DFT results

Cr3VN4 (space group Pmmm) | DFT (PBE) (remark: not the ground state; doubtful) | E_form: -0.53 eV per atom
NiCu2Ag (space group P4/mmm), on the lattice of NiCu2Zn | WC (remark: doubtful) | mean Fermi velocity ⟨vF⟩: 5.407 10⁵ m/s